DFT results

## monoclinic HfO2 (P21/c), W on Hf's site next to Y on Hf's site, charge 0, spin 1/2, about C1 symmetry, nucleus: O with 1 W at 1.92 Å, 1 Hf at 2.10 Å and 1 Y at 2.34 Å, 1.92 Å from the atom with the most spin
hybrid DFT (HSE06) results
isotropic part of the ¹⁷O hyperfine tensor: 0.38 MHz
electron–nuclear dipolar coupling constant T for ¹⁷O (A∥ = A_iso + 2T): -7.49 MHz
¹⁷O quadrupole coupling constant: -3.17 MHz
electric field gradient asymmetry parameter: 0.65
site spin magnetisation (Voronoi-cell integration): 0.044 electrons
p-projected spin magnetization within the atom's PAW sphere: 0.018 electrons

## ordered Hf0.5Zr0.5O2 (No. 7), complex formed by tantalum substituting for hafnium and hydrogen at an interstitial site, polar orthorhombic phase, Hf and Zr in alternate (001) planes, charge +1, spin 1/2, about C1 symmetry, nucleus: O with 1 Ta at 2.13 Å, 2 Zr at 2.16 to 2.26 Å, 1 Hf at 2.26 Å and 1 H at 2.43 Å, 2.13 Å from the atom with the most spin
r²SCAN on HSE06 geometries results
remark: this charge is never the stable one; in a test radical the isotropic part was over 25% off the all-electron value
isotropic part of the ¹⁷O hyperfine tensor: -2.58 MHz
electron–nuclear dipolar coupling constant T for ¹⁷O (A∥ = A_iso + 2T): -3.75 MHz

## beta-Ga2O3 (No. 12), complex formed by calcium substituting for gallium and the gallium self-interstitial, charge +1, spin 1/2, on the Ga site with 6 O at a mean 2.00 Å, about C1 symmetry, nucleus: O with 4 Ga at 1.89 to 2.11 Å, 1.89 Å from the atom with the most spin
PBEsol on HSE06 geometries results
remark: this charge is never the stable one
isotropic part of the ¹⁷O hyperfine tensor: -72.7 MHz
electron–nuclear dipolar coupling constant T for ¹⁷O (A∥ = A_iso + 2T): -8.45 MHz
¹⁷O quadrupole coupling constant: 1.96 MHz
site spin magnetisation (Voronoi-cell integration): 0.060 electrons

## C-type Y2O3, complex formed by nitrogen substituting for oxygen and a missing yttrium atom, charge 0, spin 1, on the Y site with 6 O at a mean 2.28 Å, about C1 symmetry, nucleus: O with 3 Y at 2.13 to 2.24 Å, 3.56 Å from the atom with the most spin
DD-PBE0 on HSE06 geometries results
isotropic part of the ¹⁷O hyperfine tensor: -0.74 MHz
electron–nuclear dipolar coupling constant T for ¹⁷O (A∥ = A_iso + 2T): -0.57 MHz
¹⁷O quadrupole coupling constant: -0.79 MHz
site spin magnetisation (Voronoi-cell integration): 0.006 electrons

## sapphire (Al2O3), complex formed by nitrogen substituting for oxygen and copper at an interstitial site, charge +3, spin 3/2, about C1 symmetry, nucleus: O with 4 Al at 1.90 to 2.09 Å and 1 Cu at 1.98 Å, 3.9 Å from the atom with the most spin
hybrid DFT (HSE06) results
isotropic part of the ¹⁷O hyperfine tensor: -7.93 MHz
electron–nuclear dipolar coupling constant T for ¹⁷O (A∥ = A_iso + 2T): -5.36 MHz
¹⁷O quadrupole coupling constant: 2.35 MHz
electric field gradient asymmetry parameter: 0.64
site spin magnetisation (Voronoi-cell integration): 0.079 electrons
l = 0 projected spin population in the atom's PAW sphere: 0.003 electrons

## monoclinic ZrO2 (P21/c), N on O's site next to Ti on Zr's site, charge 0, spin 1/2, on the O site with 3 Zr at a mean 2.09 Å, about C1 symmetry, nucleus: O with 1 Ti at 1.86 Å and 2 Zr at 2.15 to 2.22 Å, 2.66 Å from the atom with the most spin
PBEsol on HSE06 geometries results
remark: this charge is never the stable one
isotropic part of the ¹⁷O hyperfine tensor: -9.77 MHz
electron–nuclear dipolar coupling constant T for ¹⁷O (A∥ = A_iso + 2T): -11.7 MHz
¹⁷O quadrupole coupling constant: -1.16 MHz
site spin magnetisation (Voronoi-cell integration): 0.076 electrons

## rutile GeO2 (P42/mnm), Tc on Ge's site, charge -1, spin 1, about D2h symmetry, nucleus: O with 2 Ge at 1.83 to 1.85 Å and 1 Tc at 2.01 Å, 2.01 Å from the atom with the most spin, mean of 4 alike
DD-PBE0 on HSE06 geometries results
isotropic part of the ¹⁷O hyperfine tensor: -0.37 MHz
electron–nuclear dipolar coupling constant T for ¹⁷O (A∥ = A_iso + 2T): -4.07 MHz
¹⁷O quadrupole coupling constant: 6.55 MHz
site spin magnetisation (Voronoi-cell integration): 0.052 electrons

## wurtzite ZnO, complex formed by copper substituting for zinc and magnesium substituting for zinc, charge 0, spin 1/2, about C1 symmetry, nucleus: O with 3 Zn at 1.96 to 1.97 Å and 1 Cu at 1.99 Å, 1.99 Å from the atom with the most spin
PBEsol on HSE06 geometries results
isotropic part of the ¹⁷O hyperfine tensor: -5.15 MHz
electron–nuclear dipolar coupling constant T for ¹⁷O (A∥ = A_iso + 2T): -9.34 MHz
¹⁷O quadrupole coupling constant: -1.27 MHz
site spin magnetisation (Voronoi-cell integration): 0.056 electrons

## HfSiO4 (I41/amd), F on O's site next to a vacancy of O, charge 0, spin 1/2, about Cs symmetry, nucleus: O with 1 Si at 1.69 Å and 2 Hf at 2.11 to 2.25 Å, 1.69 Å from the atom with the most spin, mean of 2 alike
hybrid DFT (HSE06) results
remark: this charge is never the stable one
isotropic part of the ¹⁷O hyperfine tensor: -3.02 MHz
electron–nuclear dipolar coupling constant T for ¹⁷O (A∥ = A_iso + 2T): -3.50 MHz
¹⁷O quadrupole coupling constant: -3.32 MHz
electric field gradient asymmetry parameter: 0.77
site spin magnetisation (Voronoi-cell integration): 0.024 electrons
p-projected spin magnetization within the atom's PAW sphere: 0.012 electrons

## periclase (MgO), complex formed by titanium substituting for magnesium and a missing magnesium atom, charge +1, spin 1/2, about Cs symmetry, nucleus: O with 5 Mg at 2.01 to 2.05 Å, 3.05 Å from the atom with the most spin
r²SCAN on HSE06 geometries results
remark: HSE06, which gave the structure, may spread the hole too far; in a test radical the isotropic part was over 25% off the all-electron value
isotropic part of the ¹⁷O hyperfine tensor: -6.81 MHz
electron–nuclear dipolar coupling constant T for ¹⁷O (A∥ = A_iso + 2T): -10.1 MHz

## A-La2O3, chromium substituting for lanthanum, charge +1, spin 1, about C3v symmetry, nucleus: O with 1 Cr at 1.77 Å and 3 La at 2.62 to 2.69 Å, 1.77 Å from the atom with the most spin, mean of 3 alike
DD-PBE0 on HSE06 geometries results
isotropic part of the ¹⁷O hyperfine tensor: 1.28 MHz
electron–nuclear dipolar coupling constant T for ¹⁷O (A∥ = A_iso + 2T): -6.23 MHz
¹⁷O quadrupole coupling constant: -2.47 MHz
site spin magnetisation (Voronoi-cell integration): 0.016 electrons

## rutile SnO2 (No. 136), complex formed by fluorine substituting for oxygen and gallium substituting for tin, charge +1, spin 1/2, about Cs symmetry, nucleus: O with 1 Ga at 1.97 Å and 2 Sn at 2.09 to 2.10 Å, 2.77 Å from the atom with the most spin, mean of 2 alike
PBEsol on HSE06 geometries results
isotropic part of the ¹⁷O hyperfine tensor: -2.35 MHz
electron–nuclear dipolar coupling constant T for ¹⁷O (A∥ = A_iso + 2T): -9.36 MHz
¹⁷O quadrupole coupling constant: 5.71 MHz
site spin magnetisation (Voronoi-cell integration): 0.060 electrons

## quartz (SiO2) (No. 154), complex formed by carbon substituting for oxygen and sodium at an interstitial site, charge 0, spin 1/2, about C1 symmetry, nucleus: O with 2 Si at 1.61 to 1.62 Å, 2.79 Å from the atom with the most spin
hybrid DFT (HSE06) results
isotropic part of the ¹⁷O hyperfine tensor: -4.06 MHz
electron–nuclear dipolar coupling constant T for ¹⁷O (A∥ = A_iso + 2T): -4.94 MHz
¹⁷O quadrupole coupling constant: -5.26 MHz
electric field gradient asymmetry parameter: 0.26
site spin magnetisation (Voronoi-cell integration): 0.027 electrons
l = 0 projected spin population in the atom's PAW sphere: 0.001 electrons